Compound; Case; Theory; Remark; log10 γ (reaction probability per gas-phase collision with the surface, no blocking by the layer, 300 °C)
CH3OH(ads) → CH2OH(ads) + H(ads) on chd-precovered (1.9 nm⁻²) Ru(0001); 1.59 nm² cell, chd: 1,3-cyclohexadiene; harmonic transition-state theory on rev-vdW-DF2; "this method missed its lab check on clean surfaces' barriers; any barrier to entering the layer is left out"; -4.6
reaction chd* → cyclo[CH2CHCHCHCHCH]* + H* on Rh(111) precovered with 1.9 (MeCp) per nm²; 1.57 nm² cell, chd: 1,3-cyclohexadiene; harmonic transition-state theory on RPBE//rev-vdW-DF2; "any barrier to entering the layer is left out; the saddle is mainly another motion than the bond's breaking; may be too fast, as any rise to the separated fragments isn't counted"; -8.2